{"formula": "α-Al₂O₃", "case": "N replacing O", "xc": "DFT-HSE06", "remark": "the host's gap may be too narrow; not checked against measurements", "acceptor ionization energy (0/-1) [eV]": 2.93, "E_CBM - E(0/-1) [eV]": 5.18}
{"formula": "Si2ON2", "sg": "Cmc21", "case": "Cu on Si's site", "xc": "DD-RSH-CAM", "remark": "less sure for a partly filled d or f shell; a charge may not be stable; the host's gap may be too wide; this method missed its lab check", "E(-2/-3) - E_VBM [eV]": 7.91, "E_CBM - E(-2/-3) [eV]": 0.20}
{"formula": "aqueous conversion of [Sr(SO4)(H2O)7] (dodecahedral, singlet, ligand bound by 1 sulfuryl O) to [Sr(SO4)(H2O)5] (pentagonal bipyramidal, singlet, ligand bound by 2 sulfuryl O)", "case": "balanced by liquid water; ligand, in any protonation state: sulfate", "xc": "ωB97M-V/SMD//B3LYP-D4 with no outer waters", "remark": "not checked against measurements", "ΔG°(25 °C) [kJ mol⁻¹]": 0.5}
{"formula": "amorphous InGaZnO4", "case": "In atom (bonded to 6 O at 2.17 to 2.25 Å), defect-free, quenched sample 4", "xc": "r2SCAN with semicore states", "remark": "such values missed their lab check, which had only other elements; a learned potential made the glass", "¹¹⁵In NMR quadrupolar coupling parameter C_Q [MHz]": 172}